First-principles data

Crystal, Symmetry, Case, Method, Result
monoclinic ZrHf2CN2, C2, -, MACE-MPA-0 (machine-learned potential), G_VRH 176.0 GPa; Young's modulus E in the Hill approximation 437.1 GPa; highest Γ-point phonon frequency of the simulation cell 600.0 1/cm; mixing energy relative to ZrHf2N3 and ZrHf2C3 in the Immm structure -64.81 meV/atom
BaCuGaP2, I-4m2, "(100) surface, 7.9 Å film", vdW-DF-cx, ionization potential 3.8 eV